Simulation summary

americium dibromide [P21/c, No. 14]
functional: PBEsol
electron effective mass m*: 0.26 m0

Bi2ScLiO6 [R3, No. 146]
functional: PBEsol
electron effective mass m*: 0.56 m0

C22H24S2 [P-1, No. 2]
functional: r2SCAN+D3(BJ)
electron effective mass m*: 3.67 m0

15R-silicon carbide, uniaxial [1-100] strain of -1.6%
functional: OFR2
electron effective mass m*: 0.35 m0
measured: unstrained SiC (15R, R3m): electron mass = 1 m_e

CrLi2Br4 [C2/m, No. 12], (010) plane strained biaxially by +1.6%, remaining dimensions unchanged
functional: HSE06
electron effective mass m*: 1.70 m0

ZnInAlTe4 [I-4]
functional: GAM
electron effective mass m*: 0.15 m0

SnPb2I6 [R-3m, No. 166]
functional: LDA
electron effective mass m*: 0.34 m0

Cd4GeSiO8 [P2/m, No. 10], biaxially strained by +1.6% in the (010) plane
functional: HSE06
electron effective mass m*: 0.22 m0